Computed values

orthorhombic CoNiAu₂Sn₈ (Cmmm) by r2SCAN meta-GGA → volume 22.4 Å³ per atom
LaZnAlGaSn (P4mm) by r2SCAN meta-GGA → volume 22.1 Å³ per atom